DFT results

r2SCAN ΔSCF on r2SCAN+rVV10 geometries run on adsorbate-free W(110), surface W atom (bonded to 10 W, and to P of the adsorbate; level with the adsorbate-free surface's top heavy atom; one of 3 alike) beside reacted PCl3 (split into P (on W) and 3 × Cl (on W)), 0.88 nm⁻² coverage (remark: its lab check passed, but had no case like this; other products may be lower) finished: W 4f7/2 core-level binding energy relative to EF (calibrated against one experimental peak) = 31.23 eV, tungsten 4f7/2 core-electron binding energy shift (ΔCEBE) from the same level in the substrate = -0.16 eV, initial-state component of the W 4f7/2 binding energy shift with respect to the substrate line = -0.11 eV, final-state contribution to the W 4f7/2 core-level shift relative to the substrate peak = -0.05 eV